According to HSE06, a K interstitial defect (Kᵢ) in ordered Mg₀.₇₅Cd₀.₂₅Te (P4̄3m) (an ordered alloy) (remark: the carriers may be the host's own; a lower state may be missing; a further charge may be stable; this method missed its lab check) has an only stable charge state of 1 e.